Computed values

HSE06 + transition-state theory with a kT/h prefactor gives a regular O atom near the interface of SiO2 on the polar faces of 4H-SiC (0.9 Å into the amorphous SiO2 from interface 1, the Si face, (0001), of 4H-SiC against SiO2, total charge +1, reaction: H in a bond of the channel → H on the interface's O) (remark: one path at one site in one model; not checked against measurements) a log10 of the ZPE-corrected forward rate constant in s⁻¹ at 125 °C of 6.9, a log10 of the ZPE-corrected forward rate constant in s⁻¹ at 400 °C of 9.6, a log10 of the ZPE-corrected reverse rate constant in s⁻¹ at 125 °C of -5.3 and a log10 of the ZPE-corrected reverse rate constant in s⁻¹ at 400 °C of 2.4.

r2SCAN + transition-state theory with a kT/h prefactor predicts that a Si dangling bond (backed by three Si, a model of the Pb1 centre) near the interface of SiO2 on Si(001) (0.6 Å into the Si from interface 2, total charge 0, reaction: Si-H + HCl → Si-Cl + H2) (remark: one path at one site in one model; not checked against measurements) has a log10 of the ZPE-corrected forward rate constant in s⁻¹ at 125 °C of 0.8, a log10 of the ZPE-corrected forward rate constant in s⁻¹ at 400 °C of 6.0, a log10 of the ZPE-corrected reverse rate constant in s⁻¹ at 125 °C of -8.1 and a log10 of the ZPE-corrected reverse rate constant in s⁻¹ at 400 °C of 0.7.

HSE06 + transition-state theory with a kT/h prefactor predicts that a Si₂Ge≡Si• centre near the interface of SiO<sub>2</sub> on Si<sub>0.5</sub>Ge<sub>0.5</sub>(001) pseudomorphically strained to Si (0.8 Å into the Si0.5Ge0.5 from interface 2, total charge 0, reaction: Si• + H2 → Si-H + H) (remark: one path at one site in one model; the released atom ends up bonded, not free; this method missed its lab check) has a log10 of the ZPE-corrected forward rate constant in s⁻¹ at 125 °C of 1.1 and a log10 of the ZPE-corrected forward rate constant in s⁻¹ at 400 °C of 6.1.

HSE06 + transition-state theory with a kT/h prefactor predicts that a regular As-As bond near the interface of Al2O3 on As-terminated In0.5Ga0.5As(001) (1.2 Å into the In0.5Ga0.5As from interface 1, the upper As-terminated (001) face of In0.5Ga0.5As against Al2O3, total charge 0, reaction: among the atoms of As-As + H2O, a step that breaks As-Al and O-H and forms As-H) (remark: one path at one site in one model; a more direct path may be much lower; not checked against measurements) has a log10 of the ZPE-corrected forward rate constant in s⁻¹ at 125 °C of 8.7, a log10 of the ZPE-corrected forward rate constant in s⁻¹ at 400 °C of 10.7, a log10 of the ZPE-corrected reverse rate constant in s⁻¹ at 125 °C of 1.7 and a log10 of the ZPE-corrected reverse rate constant in s⁻¹ at 400 °C of 6.5.

r2SCAN + transition-state theory with a kT/h prefactor gives vacant O site near the boundary between non-crystalline Al<sub>2</sub>O<sub>3</sub> and non-crystalline InGa<sub>3</sub>Zn<sub>2</sub>O<sub>8</sub> (0.3 Å into the amorphous InGa3Zn2O8 from interface 1, total charge 0, reaction: the O vacancy + H2 → 2 H on its cations) (remark: one path at one site in one model; not checked against measurements) a log10 of the ZPE-corrected forward rate constant in s⁻¹ at 125 °C of -3.8 and a log10 of the ZPE-corrected forward rate constant in s⁻¹ at 400 °C of 3.3.

HSE06 + transition-state theory with a kT/h prefactor predicts that an N dangling bond (backed by three Ga) near the interface of Si<sub>3</sub>N<sub>4</sub> on the polar faces of GaN (1.0 Å into the GaN from interface 2, the N face, (000-1), of GaN against Si3N4, total charge 0, reaction: among the atoms of N• + H2, a step that breaks N-Si and forms N-H and Si-N) (remark: one path at one site in one model; a more direct path may be much lower; the dangling bond's spin starts on another atom; not checked against measurements) has a log10 of the ZPE-corrected forward rate constant in s⁻¹ at 125 °C of -0.1 and a log10 of the ZPE-corrected forward rate constant in s⁻¹ at 400 °C of 5.4.

HISS + transition-state theory with a kT/h prefactor gives a normal Si-Si linkage near the interface of Si-lattice-matched strained Si<sub>0.75</sub>Ge<sub>0.25</sub>(001) with SiO<sub>2</sub> (1.6 Å into the Si0.75Ge0.25 from interface 1, total charge +1, reaction: Si-H-Si → Si-Si + H on a nearby anion) (remark: one path at one site in one model; not checked against measurements) a log10 of the ZPE-corrected forward rate constant in s⁻¹ at 125 °C of -7.9 and a log10 of the ZPE-corrected forward rate constant in s⁻¹ at 400 °C of 0.8.

HSE06 + transition-state theory with a kT/h prefactor gives a vacant oxygen site near the boundary between the Al<sub>2</sub>O<sub>3</sub> overlayer and indium-terminated InP(001) (0.1 Å into the amorphous Al2O3 from interface 1, the upper cation-terminated (001) face of InP against Al2O3, total charge +1, reaction: H in the O vacancy → the vacancy + H on a nearby anion) (remark: one path at one site in one model; not checked against measurements) a log10 of the ZPE-corrected forward rate constant in s⁻¹ at 125 °C of -2.9 and a log10 of the ZPE-corrected forward rate constant in s⁻¹ at 400 °C of 3.8.

r2SCAN + transition-state theory with a kT/h prefactor gives vacant O site near the boundary between non-crystalline HfO<sub>2</sub> and non-crystalline In<sub>2</sub>O<sub>3</sub> (1.0 Å into the amorphous HfO2 from interface 1, total charge +2, reaction: among the atoms of H in the O vacancy + H on a nearby anion, a step that breaks In-H, Hf-H and O-H and forms In-H, Hf-H and O-H) (remark: one path at one site in one model; a more direct path may be much lower; not checked against measurements) a log10 of the ZPE-corrected forward rate constant in s⁻¹ at 125 °C of -5.2, a log10 of the ZPE-corrected forward rate constant in s⁻¹ at 400 °C of 2.4, a log10 of the ZPE-corrected reverse rate constant in s⁻¹ at 125 °C of -5.3 and a log10 of the ZPE-corrected reverse rate constant in s⁻¹ at 400 °C of 2.4.

HSE06 + transition-state theory with a kT/h prefactor predicts that an O vacancy near the interface of amorphous SiO2 on amorphous InGaZnO4 (2.2 Å into the amorphous InGaZnO4 from interface 1, total charge +1, reaction: H in the O vacancy → the vacancy + H on a nearby anion) (remark: one path at one site in one model; an end point may not be fully relaxed; may include a change elsewhere in the stack; not checked against measurements) has a log10 of the ZPE-corrected forward rate constant in s⁻¹ at 125 °C of -5.2 and a log10 of the ZPE-corrected forward rate constant in s⁻¹ at 400 °C of 2.4.

r2SCAN + transition-state theory with a kT/h prefactor gives vacant O site near the boundary between non-crystalline HfO<sub>2</sub> and non-crystalline InGaZn<sub>4</sub>O<sub>7</sub> (5.4 Å into the amorphous HfO2 from interface 1, total charge +1, reaction: H in the O vacancy → the vacancy + H on a nearby anion) (remark: one path at one site in one model; not checked against measurements) a log10 of the ZPE-corrected forward rate constant in s⁻¹ at 125 °C of -15.0, a log10 of the ZPE-corrected forward rate constant in s⁻¹ at 400 °C of -3.4, a log10 of the ZPE-corrected reverse rate constant in s⁻¹ at 125 °C of 10.3 and a log10 of the ZPE-corrected reverse rate constant in s⁻¹ at 400 °C of 11.6.

HISS + transition-state theory with a kT/h prefactor predicts that a Si dangling bond (backed by two Si and one O) near the interface of HfO2/SiO2 on Si(001) (0.6 Å into the Si from interface 1, the upper (001) face of Si against SiO2, total charge 0, reaction: Si• + H2 → Si-H + H) (remark: one path at one site in one model; the released atom ends up bonded, not free; the same calculation in HSE06 missed its lab check) has a log10 of the ZPE-corrected forward rate constant in s⁻¹ at 125 °C of -2.7, a log10 of the ZPE-corrected forward rate constant in s⁻¹ at 400 °C of 3.9, a log10 of the ZPE-corrected reverse rate constant in s⁻¹ at 125 °C of 3.9 and a log10 of the ZPE-corrected reverse rate constant in s⁻¹ at 400 °C of 7.8.

HISS + transition-state theory with a kT/h prefactor predicts that an N dangling bond (backed by two Si) near the interface of Si4O5N2 on Si(001) (4.6 Å into the amorphous Si4O5N2 from interface 2, total charge 0, reaction: N-H + H′2 → N-H′ + HH′) (remark: one path at one site in one model; the reactants have a lower arrangement; not checked against measurements) has a log10 of the ZPE-corrected forward rate constant in s⁻¹ at 125 °C of -29.1 and a log10 of the ZPE-corrected forward rate constant in s⁻¹ at 400 °C of -11.7.

HSE06 + transition-state theory with a kT/h prefactor gives vacant O site near the boundary between non-crystalline HfO<sub>2</sub> and non-crystalline SiO<sub>2</sub> (5.5 Å into the amorphous HfO2 from interface 1, total charge +2, reaction: H in the O vacancy + H on a nearby anion → the vacancy + H2) (remark: one path at one site in one model; not checked against measurements) a log10 of the ZPE-corrected forward rate constant in s⁻¹ at 125 °C of 1.0 and a log10 of the ZPE-corrected forward rate constant in s⁻¹ at 400 °C of 6.1.

r2SCAN + transition-state theory with a kT/h prefactor gives normal O site near the interface of an amorphous Al<sub>2</sub>O<sub>3</sub> film on amorphous In<sub>3</sub>GaZn<sub>2</sub>O<sub>8</sub> (5.2 Å into the amorphous Al2O3 from interface 1, total charge +1, reaction: O-H → H on another O, sought towards the channel's middle) (remark: one path at one site in one model; not checked against measurements) a log10 of the ZPE-corrected forward rate constant in s⁻¹ at 125 °C of 8.5, a log10 of the ZPE-corrected forward rate constant in s⁻¹ at 400 °C of 10.5, a log10 of the ZPE-corrected reverse rate constant in s⁻¹ at 125 °C of 6.1 and a log10 of the ZPE-corrected reverse rate constant in s⁻¹ at 400 °C of 9.1.

HISS + transition-state theory with a kT/h prefactor gives a Ge dangling bond back-bonded to three Ge atoms near the SiO<sub>2</sub>/Ge(001) interface (0.7 Å into the Ge from interface 1, total charge +1, reaction: Ge-H + H on an anion → bare Ge + H2) (remark: one path at one site in one model; the reactants have a lower arrangement; not checked against measurements) a log10 of the ZPE-corrected forward rate constant in s⁻¹ at 125 °C of 4.9 and a log10 of the ZPE-corrected forward rate constant in s⁻¹ at 400 °C of 8.4.

HISS + transition-state theory with a kT/h prefactor gives a regular O atom near the interface of amorphous SiO2 on β-Ga2O3(-201) (1.3 Å into the amorphous SiO2 from interface 2, total charge +1, reaction: among the atoms of O-H, a step that breaks Ga-O, Ga-O and O-H and forms O-H) (remark: one path at one site in one model; a more direct path may be much lower; not checked against measurements) a log10 of the ZPE-corrected forward rate constant in s⁻¹ at 125 °C of 4.7 and a log10 of the ZPE-corrected forward rate constant in s⁻¹ at 400 °C of 8.3.

HISS + transition-state theory with a kT/h prefactor predicts that the Ge_2Si≡Ge• defect near the interface of SiO<sub>2</sub> on unstrained Si<sub>0.25</sub>Ge<sub>0.75</sub>(001) (0.5 Å into the Si0.25Ge0.75 from interface 2, total charge 0, reaction: Ge• + H2 → Ge-H + H) (remark: one path at one site in one model; the released atom ends up bonded, not free; more than one step, with one saddle converged; the same calculation in HSE06 missed its lab check) has a log10 of the ZPE-corrected forward rate constant in s⁻¹ at 125 °C of -3.0 and a log10 of the ZPE-corrected forward rate constant in s⁻¹ at 400 °C of 3.7.

r2SCAN + transition-state theory with a kT/h prefactor gives Si• with Ge, O and Si back bonds near the interface of HfO<sub>2</sub>/SiO<sub>2</sub> on Si<sub>0.75</sub>Ge<sub>0.25</sub>(001) coherently strained to Si (0.6 Å into the Si0.75Ge0.25 from interface 1, the upper (001) face of Si0.75Ge0.25 against SiO2, total charge 0, reaction: among the atoms of Si-Cl + H2O, a step that breaks Si-Cl and O-H and forms Si-O, Hf-Cl and O-H) (remark: one path at one site in one model; a more direct path may be much lower; not checked against measurements) a log10 of the ZPE-corrected forward rate constant in s⁻¹ at 125 °C of -10.9, a log10 of the ZPE-corrected forward rate constant in s⁻¹ at 400 °C of -1.0, a log10 of the ZPE-corrected reverse rate constant in s⁻¹ at 125 °C of -36.9 and a log10 of the ZPE-corrected reverse rate constant in s⁻¹ at 400 °C of -16.3.

HISS + transition-state theory with a kT/h prefactor predicts that an N dangling bond (backed by three Ga) near the interface of Si<sub>3</sub>N<sub>4</sub> on the polar faces of Al<sub>0.25</sub>Ga<sub>0.75</sub>N (0.9 Å into the Al0.25Ga0.75N from interface 2, the N face, (000-1), of Al0.25Ga0.75N against Si3N4, total charge 0, reaction: N-H + H′2 → N-H′ + HH′) (remark: one path at one site in one model; an end point may not be fully relaxed; more than one step, with one saddle converged; not checked against measurements) has a log10 of the ZPE-corrected forward rate constant in s⁻¹ at 125 °C of 1.3 and a log10 of the ZPE-corrected forward rate constant in s⁻¹ at 400 °C of 6.3.

HSE06 + transition-state theory with a kT/h prefactor gives vacant O site near the boundary between non-crystalline Al<sub>2</sub>O<sub>3</sub> and non-crystalline InGaZn<sub>4</sub>O<sub>7</sub> (2.6 Å into the amorphous InGaZn4O7 from interface 2, total charge +1, reaction: H in the O vacancy → the vacancy + H on a nearby anion) (remark: one path at one site in one model; not checked against measurements) a log10 of the ZPE-corrected forward rate constant in s⁻¹ at 125 °C of -6.3 and a log10 of the ZPE-corrected forward rate constant in s⁻¹ at 400 °C of 1.8.

r2SCAN + transition-state theory with a kT/h prefactor gives an As dangling bond (backed by three Ga) near the interface of HfO2 on GaAs(110) (1.2 Å into the GaAs from interface 2, the lower (110) face of GaAs against HfO2, total charge +1, reaction: As-H + H in a bond of the channel → bare As + H2) (remark: one path at one site in one model; the bonds that change differ from those named; the H2 is bound to the site; a lower spin state wasn't relaxed; not checked against measurements) a log10 of the ZPE-corrected forward rate constant in s⁻¹ at 125 °C of -7.6 and a log10 of the ZPE-corrected forward rate constant in s⁻¹ at 400 °C of 1.0.

HSE06 + transition-state theory with a kT/h prefactor predicts that a regular Ga-O bond near the interface of amorphous HfO2 on amorphous InGa3Zn2O8 (1.6 Å into the amorphous InGa3Zn2O8 from interface 2, total charge 0, reaction: among the atoms of Ga-O + H2, a step that breaks Ga-O, In-O, In-O, Hf-O, Hf-H and H-H and forms In-H, O-Hf and O-H) (remark: one path at one site in one model; a more direct path may be much lower; the reactants have a lower arrangement; not checked against measurements) has a log10 of the ZPE-corrected forward rate constant in s⁻¹ at 125 °C of 0.1 and a log10 of the ZPE-corrected forward rate constant in s⁻¹ at 400 °C of 5.6.

RPBE + transition-state theory with a kT/h prefactor predicts that an S vacancy near the interface of amorphous SiO<sub>2</sub> on one-layer MoS<sub>2</sub> (1.5 Å into the monolayer MoS2 from interface 1, total charge 0, reaction: the S vacancy + H2 → 2 H on its cations) (remark: one path at one site in one model; not checked against measurements) has a log10 of the ZPE-corrected forward rate constant in s⁻¹ at 125 °C of 0.3, a log10 of the ZPE-corrected forward rate constant in s⁻¹ at 400 °C of 5.7, a log10 of the ZPE-corrected reverse rate constant in s⁻¹ at 125 °C of 2.9 and a log10 of the ZPE-corrected reverse rate constant in s⁻¹ at 400 °C of 7.2.